Computed values

| compound | system | theory | remark | log10 of the reaction probability per collision (100 °C, high-pressure limit) | log10 of the reaction probability per collision (200 °C, high-pressure limit) | log10 of the reaction probability per collision (300 °C, high-pressure limit) | log10 of the reaction probability per collision (400 °C, high-pressure limit) |
|---|---|---|---|---|---|---|---|
| gas-phase reaction Mo(MeCp)(CO)(NO) + Si(NH2)(OSiH3)3 → MoH(NHSi(OSiH3)3)(MeCp)(CO)(NO) | second reactant: a molecular model of an amino group on oxide; surface modeled: silicon oxynitride | transition-state theory with Eckart tunneling on ωB97M-V//ωB97X-D3(BJ) | not checked against measurements; overstated, as the saddle lies below the reactants; the pair may be trapped as a complex | -6.6 | -7.0 | -7.2 | -7.4 |
| silyl-transfer reaction IrCl3 + SiHCl3 → Ir(SiCl3)Cl2 + HCl in the gas phase | - | transition-state theory with Eckart tunneling on ωB97M-V//ωB97X-D3(BJ) | not checked against measurements; overstated, as the saddle lies below the reactants; strong spin-orbit coupling is left out | -0.3 | -1.2 | -1.9 | -2.4 |
| metathesis reaction SnHCl3 + SiH4 → SnH2Cl2 + SiH3Cl in the gas phase | - | transition-state theory with Eckart tunneling on ωB97M-V//ωB97X-D3(BJ) | not checked against measurements | -23.8 | -19.5 | -16.8 | -14.8 |
| the gas-phase protolysis MoCl5 + PH3 → Mo(PH2)Cl4 + HCl | - | transition-state theory with Eckart tunneling on ωB97M-V//ωB97X-D3(BJ) | this method missed its lab check on rates | -12.8 | -11.1 | -10.0 | -9.2 |
| gas-phase oxidative-addition pathway from PtCl2(CO) + H2S to PtH(SH)Cl2(CO) | - | transition-state theory with Eckart tunneling on ωB97M-V//ωB97X-D3(BJ) | this method missed its lab check on rates; overstated, as the saddle lies below the reactants; may be far slower at low pressure; the pair may be trapped as a complex | -2.1 | -2.6 | -2.8 | -3.0 |
| gas-phase reaction WBr4I + HI → WBr3I2 + HBr | - | transition-state theory with Eckart tunneling on ωB97M-V//ωB97X-D3(BJ) | this method missed its lab check on rates; strong spin-orbit coupling is left out | -8.4 | -7.5 | -7.0 | -6.6 |
| gas-phase reaction SiH3N(CH3)2 + CH3CH2OH → SiH3OCH2CH3 + HN(CH3)2 | - | transition-state theory with Eckart tunneling on ωB97M-V//ωB97X-D3(BJ) | this method missed its lab check on rates | -13.3 | -11.9 | -10.9 | -10.2 |
| the gas-phase ligand exchange MoH3Cl + SiH4 → MoH4 + SiH3Cl | - | transition-state theory with Eckart tunneling on ωB97M-V//ωB97X-D3(BJ) | not checked against measurements | -13.4 | -11.2 | -9.8 | -8.8 |
| gas-phase protolysis TaH3Cp2 + N2H4 → TaH3(NH2NH)Cp + CpH | - | transition-state theory with Eckart tunneling on ωB97M-V//ωB97X-D3(BJ) | this method missed its lab check on rates | -24.6 | -20.6 | -17.9 | -16.0 |
| gas-phase abstraction Ru(CH2CHCH2)2(cod) + CH3 → Ru(cyclo[CH2CH2CHCHCH2CHCHCH])(CH2CHCH2)2 + CH4 | cod: 1,5-cyclooctadiene | transition-state theory with Eckart tunneling on ωB97M-V//ωB97X-D3(BJ) | not checked against measurements | -8.2 | -7.4 | -6.8 | -6.4 |
| H + Al(C2H5)3 → H2 + Al(CH3CH)(C2H5)2 (abstraction, gas phase) | - | transition-state theory with Eckart tunneling on ωB97M-V//ωB97X-D3(BJ) | - | -4.0 | -3.6 | -3.2 | -3.0 |
| metathesis reaction ZrF4 + SiH2Cl2 → ZrHF3 + SiHCl2F in the gas phase | - | transition-state theory with Eckart tunneling on ωB97M-V//ωB97X-D3(BJ) | not checked against measurements | -14.9 | -12.9 | -11.6 | -10.6 |